First-principles data

Calculations on Mg2Zn2SSeTe2 [P4mm] with rev-vdW-DF2 yield a theoretical bandgap of 0.0 eV. With PET-OMat-S (machine-learned potential), we obtain for InAlAsSb [Pmm2] (on the lattice of InAlPSb) (remark: without LO-TO splitting) a maximum zone-center phonon frequency (no LO-TO splitting) of 334 cm⁻¹. Calculations on Hg2Cd2SeSTe2 [Pmm2] (-1% biaxial strain in the (001) plane) with PET-OMat-S+D3(BJ) (machine-learned potential) yield an energy relative to the unstrained structure of 0.750 meV atom⁻¹ and a mean in-plane stress σ_∥ (positive = tensile) of -0.383 GPa. With GGA-PBEsol, we obtain for CaAu3 [I4/mmm] a V/N of 19 Å³/atom.